SCAN+rVV10 predicts that SnZnSe2 (space group P63mc) has an average electron effective mass of 0.29 m0.

PBEsol predicts that monoclinic Ag2Na3H5 (space group C2/m, No. 12) (remark: doubtful: two programs disagree under PBEsol) has an average electron effective mass of 0.63 m0.

SCAN+rVV10 predicts that triclinic GaPS2TeSe (space group P1, No. 1) has an average electron effective mass of 0.72 m0.

PBEsol predicts that orthorhombic Ba2Sc2Ag2Te5Se (space group Amm2, No. 38) has an average electron effective mass of 0.59 m0.

LDA gives CsLiCdTeSe (space group C2221) an average electron effective mass of 0.16 m0.

r²SCAN-L predicts that orthorhombic PtSiS (space group Pca2_1, No. 29) has an average electron effective mass of 0.27 m0.

LDA predicts that Cu2B2STe3 (space group C2) has an average electron effective mass of 0.38 m0.

r2SCAN gives cubic LiZrPtGa (space group F-43m, No. 216) an average electron effective mass of 1.85 m0.